Calculated properties

Q: What does transition-state theory on rev-vdW-DF2//r2SCAN+rVV10 give for the reaction O-H* + ZnMe2 → O-ZnMe* + CH4 (first ligand exchange) on α-cristobalite SiO2(101) with 4.9 single silanols per nm² (1.63 nm² cell) (remark: r2SCAN+rVV10 missed its lab check on barriers)?
A: The log10 of the rate of crossing the barrier in s⁻¹ (from the gas at 1 Torr, per free site, 100 °C) is -1.3, the log10 of the rate of crossing the barrier in s⁻¹ (from the gas at 1 Torr, per free site, 200 °C) is -0.8, the log10 of the rate of crossing the barrier in s⁻¹ (from the gas at 1 Torr, per free site, 300 °C) is -0.5, the log10 of the rate of crossing the barrier in s⁻¹ (from the gas at 1 Torr, per free site, 400 °C) is -0.2, the log10 of the rate constant of crossing the barrier in s⁻¹ (from the adsorbed state, 100 °C) is 5.5 and the log10 of the rate constant of crossing the barrier in s⁻¹ (from the adsorbed state, 200 °C) is 7.0.